First-principles data

Task: estimate the LDA result for a neutral S vacancy (V_{S}) (site 1 of 3) in HfPt₂S₃Se₃ [P3m1, #156] (36-atom supercell, elemental reference states) (remark: doubtful: it includes the strain energy of another functional's geometry).
Answer: formation energy 2.46 eV

Q: What does r2SCAN-L give for the neutral Cs self-interstitial (Csᵢ) in Cs₅HF₄ [I4/m, #87] (30-atom supercell, elemental reference states) (remark: doubtful: it includes the strain energy of another functional's geometry)?
A: The formation energy is 3.50 eV.

Task: estimate the SOGGA result for a neutral Cu vacancy (V_{Cu}) in Mg₃Y₃Cu₂Ga [P31m, #157] (27-atom supercell, elemental reference states) (remark: doubtful: it includes the strain energy of another functional's geometry).
Answer: formation energy 1.09 eV

Task: estimate the r2SCAN result for a neutral Si vacancy (V_{Si}) (site 3 of 11) in ordered Ge₀.₀₆₂₅Si₀.₉₃₇₅ [Pmm2, #25] (32-atom supercell, Ge-rich conditions).
Answer: formation energy 3.88 eV